First-principles data

r²SCAN predicts that silicon incorporated on the aluminum sublattice (SiAl) in Al$_{2}$Sc$_{6}$CO (Fm$\bar{3}$m, no. 225) (1/8 substitution) has a substitution energy of -0.19 eV.
GGA-PBEsol predicts that Hf substituting for Sc in ScGeTaO6 (P42nm) (1 in 4) has a substitution energy of 0.73 eV.